Computed values

Sr2Ca3Bi2O2 in No. 115 by r2SCAN => volume 26.2 A^3/atom